Calculated properties

ωB97M-V/SMD//B3LYP-D4 gives the third transition state in the aqueous cleavage of the Si-Si bond of SiH2(OH)-Si(SiH3)2GeH3 (a cluster model of SiGe) by HF2⁻ (3 further explicit waters, etchant at 1 mol/L, associative path; at this point: H transfer) an intrinsic atomic orbital (IAO) charge on the Si center of 1.43 e and an IAO charge on the leaving Si of -0.31 e.
RPBE//rev-vdW-DF2 gives the reaction MoH2Cp2* → MoH2(Cp)* + (Cp)* on Mo(110) precovered with 11.4 NH per nm² (slab cell with a surface area of 1.75 nm²) (remark: the clean surface was searched harder than the layer; it binds differently on the clean surface) a coverage-induced shift of the transition-state energy from its clean-surface value, both relative to the gas phase of 5.18 eV.
rev-vdW-DF2 predicts that an ordered monolayer of the amine C4H11N (R-NH2 → RNH2*, R = butyl) on bare β-Ga2O3(010) (1.46 molecules per nm², 1 per cell) (remark: not checked against measurements; the uncoated surface has a lower, rebuilt form) has an energy of reaction per attached molecule starting from the unfunctionalised substrate and the gas (negative if downhill) of -2.26 eV and a reaction energy per unit area relative to the uncoated surface and gas-phase molecules (negative = favorable) of -3.3 eV/nm².
r2SCAN on HSE06 geometries gives a complex of a Zr dopant on a Hf site and a Ti dopant on a Hf site in baddeleyite-type HfO2 (charge -2, spin 1, about C1 symmetry, nucleus: Ti with 7 O at 2.14 to 2.34 Å, part of the defect and with the most spin) (remark: transition-metal guests' couplings missed their lab check; much of the isotropic part may be the PAW potential's error; the orbital term is left out, and may be large; in a test radical the isotropic part was over 25% off the all-electron value) an isotropic hyperfine parameter a for ⁴⁷Ti of 19.6 MHz.
RPBE//rev-vdW-DF2 gives AlI3* → AlI2* + I* on Br-precovered, Al-terminated Al3Ti(110) (8.6 Br/nm²) (slab cell with a surface area of 1.4 nm²) (remark: the layer has a lower arrangement that the search missed; the surface itself rearranges; counts from the reactant's rearranged layer; the top may be too high, as its layer is in a higher form than the reactant's; may include a further rebuilding of the surface) an apparent activation energy relative to the gas-phase reactant of 1.98 eV.
BEEF-vdW on rescaled rev-vdW-DF2 geometries gives outward diffusion of O at the Si/Ti-terminated Ti5Si3(0001) surface (the most weakly bound atom of an adsorbed layer of 10.4 O atoms/nm² (5 per cell), with the others left on the surface, from its most stable site 2.15 to 4.3 Å deep to that up to 2.15 Å deep) (remark: not checked against measurements) an effective barrier for the overall process, ZPE not included of 2.66 eV.
DD-PBE0 on HSE06 geometries predicts that substitutional W in diamond (C) (spin-1/2 center with net charge +1 and nearly D2d geometry) has a total net spin on carbon atoms of 0.31 electrons and a total net spin on tungsten atoms of 0.69 electrons.
r²SCAN gives Zr at the Ru(0001)/TiN(111) coincidence interface with Ti-terminated TiN (most compressed Ru site, solute density 1/1.01 nm⁻², coincidence cell 16:13, twist 13.9°, ε(TiN) = 0.3%, 0.3%) (remark: not checked against measurements; an idealized interface, with no sites tried inside the TiN) a solute segregation energy, referenced to a substitutional site in bulk Ru (negative values favour segregation) of -0.08 eV.
HSE06 gives a Si vacancy near the interface of SiO2 on Si0.75Ge0.25(110) strained to Si (8.7 Å into the Si0.75Ge0.25 from interface 1, at a site bonded to 4 Si) (remark: one site in one model; a nearby site is lower; a lower state of another sort isn't counted; this method missed its lab check) a thermodynamic charge-state transition energy (0/-1) from the valence band top of Si0.75Ge0.25 of 0.52 eV, a trap level (0/-1) below EC of Si0.75Ge0.25 of 0.38 eV, a thermodynamic transition level ε(0/-1) relative to the valence band maximum of amorphous SiO2 of 4.35 eV, a depth of the (0/-1) defect level below the conduction band edge of amorphous SiO2 of 3.13 eV, a thermodynamic charge-state transition energy (-1/-2) from the valence band top of Si0.75Ge0.25 of 0.58 eV and a trap level (-1/-2) below EC of Si0.75Ge0.25 of 0.31 eV.
G0W0 from r2SCAN + r2SCAN relaxation energies gives the Cl interstitial in InAl3As4 in P-43m (alloy with an ordered atomic arrangement) (remark: a lower state may be missing; not converged with the cell's size; not checked against measurements) a (+1/−1) transition level above the valence band of 1.01 eV.
a mean-field microkinetic model on RPBE//rev-vdW-DF2 (worse than guessing on published processes) gives thermal ALD of CuAl2 on Al-terminated θ-CuAl2(001) from Cu(hfac)2, then AlH(CH3)2 (doses: 10 Pa for 2 s then 100 Pa for 10 s, with 5 s purges, hfac: hexafluoroacetylacetonate) (remark: this model missed its lab check; the precursor already loosens a ligand as it lands; the model has no sink for the precursor's carbon, so any that stays limits growth; saturation is unsure, as dense layers rebuild the surface; the cycles deposit an excess of the co-reactant's metal, with solid Al2O3 favoured; the co-reactant alone keeps depositing its own metal) a net number of Al atoms deposited per unit area per cycle at 200 °C of 6.8 atoms/nm², a net number of Cu atoms deposited per unit area per cycle at 200 °C of 0.00 atoms/nm², a net number of Al atoms deposited per unit area per cycle at 400 °C of 830 atoms/nm² and a net number of Cu atoms deposited per unit area per cycle at 400 °C of 0.00 atoms/nm².
DLPNO-CCSD(T)/CBS//B3LYP-D4 plus ωB97M-V/SMD solvation with no outer waters gives the half-cell reaction [GeCl3(OH)2]⁻ + 2 H⁺ + 2 e⁻ ⇌ [GeCl3]⁻ + 2 H2O (aqueous) (remark: the same calculation in ωB97M-V/SMD missed its lab check; the method's mean absolute error on like measurements is 0.29 V) a standard reduction potential vs. SHE of 0.23 V.
DD-RSH-CAM gives interstitial Cu in stibnite Sb2S3 in Pnma (remark: a lower state may be missing; less sure for a partly filled d or f shell; this method missed its lab check) a (+1/−1) transition level above the valence band of 1.42 eV and a (+1/−1) transition level below the conduction band of 0.39 eV.
rev-vdW-DF2 predicts that the band of the antisymmetric stretch of H bonded to Ru and Si (mixed with the symmetric stretch of H bonded to Ru and Si; bend of SiH bonded to three Ru; one mode per cell) at the reacting site before the step Cl* + SiH3* → SiH3Cl (earlier: SiH3Cl dissociates at its bond to Cl) on pristine Ru(0001) (1.0 nm² per periodic cell) (remark: such values missed their lab check in r2SCAN+rVV10) has a harmonic frequency of 784 cm^-1.
HSE06 gives a Rh dopant on a Ti site in tetragonal SrTiO3 (N↑ − N↓ equivalent to 3 μB at q = +2 and 2 μB at q = +1) (remark: depends on the cell's size; may include a distortion of the host itself; such barriers missed their lab check, and real ones can be far lower) a Marcus-theory energy barrier to electron capture, initial charge +2 of 1.34 eV, a classical hole-capture energy barrier from the crossing of the configuration-coordinate curves, initial charge +1 of 0.02 eV and a Marcus hole-capture barrier, q = +1 of 0.02 eV.
PBEsol on HSE06 geometries predicts that a complex of a Hf dopant on an Al site and a C dopant on an Al site in α-Al2O3 (charge +1, spin 1/2, about C3 symmetry, nucleus: Al with 6 O at 1.77 to 2.21 Å, 3.0 Å from the atom with the most spin, mean of 3 alike) (remark: this charge is never the stable one; the isotropic part lacks core polarization) has an a_iso(²⁷Al) of 8.54 MHz and a b(²⁷Al) = (A∥ − A_iso)/2 of 1.23 MHz.
RPA@PBEsol//r2SCAN+rVV10 predicts that the reaction NH2(surface) + HBr(g) → Br(surface) + NH3(g) on AlN(10-10) with one NH2 on each top Al and one H on each top N, after 4.3 NH2 per nm² are replaced by Br (0.93 nm² slab cell) (remark: not checked against measurements) has an average reaction energy from zero to this coverage of -0.87 eV.
PBE0-D3(BJ)/SMD//B3LYP-D4 gives H3O⁺-assisted Si–O bond scission by HF in the hafnium silicate cluster SiF3-OHf(OH)3 in water (extra explicit H2O: 3, etchant: 1 mol/L, preassociated, mechanism: associative, path: alternative to lowest found) (remark: this method missed its lab check; the metal has fewer neighbors than in many solids, so may react far more easily than its film; the metal may hold too few waters; forms with a further bridge, which can be much lower, were left out) a ΔG‡ at 25 °C (maximum rise in G from the reactants or any prior minimum) of 43.5 kJ mol⁻¹.
rev-vdW-DF2//r2SCAN+rVV10 gives the reaction O-H* + TiCl4 → O-TiCl3* + HCl (first ligand exchange) on GaN(0001) with every top Ga atom capped, three in four by OH and one in four by H2O (in-plane supercell area 1.05 nm²) (remark: r2SCAN+rVV10 missed its lab check on barriers; a higher saddle may lie on the way; other bonds change too; the polar slab has an unscreened field; the saddle may be that of another motion) an activation energy with respect to the adsorbed reactant of 1.34 eV, a saddle-point energy relative to the separated reactants of 0.08 eV, a backward barrier from an intermediate of 1.45 eV and an overall activation energy, largest rise from any state to a later one, with desorption included of 1.34 eV.
r²SCAN predicts that a complex of a Si dopant on an In site and a Mo dopant on an In site in cubic In2O3 (charge +2, C1 symmetry, local vibrational mode: the 3rd highest of 4 found about its light atoms) (remark: its lab check passed, but had no case like this) has a change in harmonic wavenumber when the defect's silicon-28 atom is replaced by silicon-30 of -8.2 cm^-1.
r2SCAN+rVV10 gives Nb_2 on fully CH3-terminated Si(111) (one CH3 on each top Si atom) (remark: this method missed its lab check; reactions weren't searched for, so a lower one may exist) a ΔE (surface-bond-breaking vs lowest-energy intact configuration) of -3.70 eV.
r²SCAN gives a complex of a vacant O site and a Si dopant on a Ge site in rutile GeO2 in P42/mnm (charge 0, C2v symmetry, local vibrational mode: the 2nd highest of 2, in a phonon gap) (remark: may lie within the host's longitudinal optical band) a mode kinetic energy fraction on the defect Si of 0.27, a fraction of the mode's kinetic energy on a nearby O atom of 0.07, a fractional contribution to the kinetic energy of the mode from one oxygen atom located 1.67 Å from the defect silicon of 0.06, a proportion of the vibrational mode's kinetic energy carried by an O neighbour 1.76 Å away from the Si of the defect (greatest share of 3 such neighbours) of 0.05, a fractional contribution to the kinetic energy of the mode from one oxygen atom located 1.77 Å from the defect silicon of 0.04 and a kinetic energy distribution (KED) fraction for the 2nd most contributing of 3 O atoms located 1.76 Å from the defect Si of 0.04.
HSE06 on r2SCAN geometries gives an O atom (bonded to 3 In and 1 Zn; 3.96 Å from the defect) at interstitial H (charge -1; as a hydroxyl; nearest metals Ga at 2.7 Å, Zn at 2.7 Å, In at 2.8 Å, In at 3.0 Å and In at 3.2 Å) in amorphous InGaZnO_x (In/Ga/Zn molar ratio 10/1/1) (remark: such values missed their lab check; a learned potential made the glass; it may ionize in a larger cell; metals trap two of the electrons, and in HSE06 such forms are almost never as stable as charge +1; includes a lasting rearrangement of the glass) a ¹⁷O C_Q of -1.44 MHz.
PBEsol + non-self-consistent spin-orbit coupling on rescaled r2SCAN geometries predicts that an unsupported (001) film with a thickness of 1.18 nm, made of W2N in I41/amd (18-atomic-layer film, top and bottom W-terminated, cut placed 0.14 Å above the next N layer, 300 K, current along whichever in-plane ⟨100⟩ axis conducts more) (remark: not checked against measurements) has a Sharvin conductance per unit width with EF shifted by -0.2 eV of 10.3 G₀/nm, a Sharvin conductance per unit width with EF shifted by -0.1 eV of 11.2 G₀/nm, a Sharvin conductance per unit width with EF shifted by +0.1 eV of 10.7 G₀/nm and a Sharvin conductance per unit width with EF shifted by +0.2 eV of 10.3 G₀/nm.
r2SCAN with half a core hole predicts that an O atom (neighbours Zn at 1.91 Å (which has 4 O), In at 2.04 Å (4 O), In at 2.11 Å (5 O); 2.33 Å from the defect) at an O vacancy (charge 0; the missing O was bonded to 2 In and 2 Zn; nearest metals Zn at 1.5 Å, In at 1.9 Å, In at 2.3 Å, Zn at 2.3 Å and Zn at 3.5 Å) in amorphous InGaZnO_x (In/Ga/Zn molar ratio 3/1/1) (spectral broadening 1 eV, measured ZnO peak used as the energy calibration standard) (remark: such values missed their lab check; a learned potential made the glass; it may ionize in a larger cell) has an O K-edge absorption threshold (taken at a cross-section of 0.25 Mb) of 530.82 eV, an O K-edge absorption centroid position in the 528–548 eV window of 538.44 eV, an O K-edge XANES peak energy (peak 1 of 3) of 534.7 eV, an energy position of oxygen K-edge XANES peak 2 of 3 of 539.1 eV and a position of the 3rd of 3 oxygen K-edge X-ray absorption peaks of 543.6 eV.
RPBE//rev-vdW-DF2 predicts that the bond-breaking step that turns adsorbed CHC into adsorbed C2 plus hydrogen adatom on Al/Ru-terminated RuAl(110) has an activation barrier relative to the adsorbed reactant of 1.21 eV.
r²SCAN predicts that interstitial Co in Zn2SnO4 in P4122 (remark: a lower state may be missing; the guest may have taken a host atom's site) has an unpaired electron count at charge +4 of 1, an unpaired electron count at charge +3 of 0.0, an unpaired electron count at charge +2 of 3, a Co local moment for q = +4 (PAW sphere) of 0.80 μB and a Co local moment for q = +2 (PAW sphere) of 2.67 μB.
LDA gives antipolar orthorhombic (Pbca) Hf0.5Zr0.5O2 with La on 12.5% of the cation sites and Mo on 6.25% of the cation sites (stress-free, one quasi-random Hf13Zr13La4Mo2O64 cell) (remark: not checked against measurements) a total energy difference with respect to the polar Pca2_1 polymorph of 2.1 meV per formula unit.
ωB97M-V/SMD//B3LYP-D4 gives the HO2⁻-mediated cleavage of the Si-N bond of the silicon nitride cluster model Si(NHSiH3)F2-NHSiH3 in water, the O-O bond of HO2⁻ staying intact (plus 3 explicit H2O, etchant conc. 1 M, proceeding associatively) (remark: this method missed its lab check) an electronic energy change on forming the reactant complex from the isolated reactants of -32.3 kJ mol⁻¹, a TS1 electronic energy relative to the free reactants (Si-O bond forms) of -25.5 kJ mol⁻¹, an electronic energy of formation of the first intermediate (adduct) from the isolated reactants of -106.4 kJ mol⁻¹, a ΔE_elec of the H-transfer transition state TS2 vs. separated reactants of -54.5 kJ mol⁻¹, an electronic energy of the adduct intermediate IM2 with respect to the separated reactants of -62.5 kJ mol⁻¹ and a ΔE(TS3, Si–N cleavage) relative to isolated reactants of -38.7 kJ mol⁻¹.
r²SCAN predicts that O-vacancy defect near the interface of an amorphous ZrO2 film on amorphous Al2O3 (5.4 Å into the amorphous ZrO2 from interface 1, total charge 0, reaction: the O vacancy + H2 → 2 H on its cations) (remark: one path at one site in one model; the start was held apart, and is no minimum; the H2 is bound to the site; not checked against measurements) has an EIS relative to neutral site + H2(g) of 0.07 eV.
HSE06 gives an O vacancy with added F near the interface of Hf0.5Zr0.5O2/SiO2 on Si(001) (0.1 Å into the amorphous Hf0.5Zr0.5O2 from interface 2, the first interface of SiO2 with Hf0.5Zr0.5O2) (remark: one site in one model) a net spin magnetic moment in charge state +1 of 0.00 μB, a shortest bond length of the F atom, to Zr, charge state +1 of 2.147 Å and an IAO charge of the F atom, charge state +1 of -0.52 e.
PBEsol ΔSCF on r2SCAN geometries gives a complex of an O interstitial and a Ta dopant on a Zr site in m-ZrO2 (charge -1, atom: Zr with 8 O at 2.05 to 2.40 Å, 2.3 Å from the defect) (remark: such values missed their lab check, which had only other elements) an EB(Zr 3d) − EB(Zr 3d, perfect crystal) of -0.23 eV.